Simulation summary

Calculations on the potassium manganese vanadium oxide KMnV2O7 (space group P2/c, no. 13) with PBE+U yield a largest spin moment on one atom of 3.870 μB.